Simulation summary

With TASK on r2SCAN+rVV10 geometries, we obtain for Mo-site-doped 2H-MoSe2 (P63/mmc) with an atomic ratio Hf/(Mo + Hf) of 4.17% (6.7×10²⁰ cm⁻³) (layered bulk, neutral dopants in a periodic supercell, undoped r2SCAN+rVV10 lattice parameters, without SOC) (remark: not checked against measurements; its carriers are neither clearly free nor bound) an energy of the conduction valley at 0.25 of the way from K to H relative to the band edge in the undoped host of 0.032 eV, a doping-induced change in the energy of the conduction valley at 0.25 of the way along K→H relative to the CBM of 0.018 eV and a depth of the K hole valley below the top of the valence band in the undoped host of 0.330 eV.